Formula	Space group	Case	Theory	Remark	log10 diffusivity (m²/s, T = 100 °C)	log10 diffusivity (m²/s, T = 400 °C)	log10 diffusivity (m²/s, T = 800 °C)	Apparent activation energy of the diffusion coefficient at 400 °C [eV]	Base-10 logarithm of the Arrhenius prefactor for diffusion in m²/s at 400 °C
VC	Fm-3m	F migration by the interstitial mechanism, at rest F takes a site of C and pushes that atom out	PBEsol + harmonic transition-state theory on rescaled r2SCAN geometries and vibrations	not checked against measurements; run without spin, though r2SCAN would give the crystal moments; the small cell strains the saddle, raising its energy; a lower path may have been missed; most of the impurity would be trapped at vacancies, so a measured diffusivity would be lower	-58.4	-35.1	-24.4	3.87	-6.2